DFT results

crystal; space group; case; functional; band gap of the bands used, in HSE06 with spin-orbit coupling, negative for an overlap [eV]
TaKTe₂; P6₃/mmc; temperature: 600, bands: hse06, doping: 20; r2SCAN's bands fitted to HSE06's (with spin-orbit coupling); 0.74
MgLi₂H₄; Cmmm; temperature: 600, bands: hse06, doping: 21; r2SCAN's bands fitted to HSE06's (with spin-orbit coupling); 5.03
PdSr₂H₄; I4/mmm; temperature: 600, bands: hse06, doping: 20; r2SCAN's bands fitted to HSE06's (with spin-orbit coupling); 1.29
zirconium chloride; Cmmm; temperature: 600, bands: hse06, doping: 20; r2SCAN's bands fitted to HSE06's (with spin-orbit coupling); 3.25